First-principles data

Formula & Case & Theory & Remark & d_min(O–Hf) [Å] & Longest O-Hf bond distance [Å] & O–C(ads) bond length [Å] \\
\hline
bare monoclinic HfO2(-111) & surface O atom (bonded to 2 Hf, and to C of the adsorbate; level with the adsorbate-free surface's top heavy atom) beside intact adsorbed acetylacetone (enol), coverage 0.76 per nm² & r2SCAN+rVV10 & at best metastable, as a reacted form is lower & 2.12 & 2.21 & 1.40 \\